Simulation summary

We ran rev-vdW-DF2 on the reaction Ru(CH3)(CO)2* → Ru(CO)2* + CH3* on Ru(0001) and found that its transition-state Ru–C bond length for the bond being broken is 2.17 Å, its modulus of the imaginary harmonic frequency of the transition structure on a rigid slab is 146 cm^-1, its q$_{ads}$(TS), net Bader charge is -0.93 e and its zero-point energy contribution to the forward activation barrier is -0.02 eV.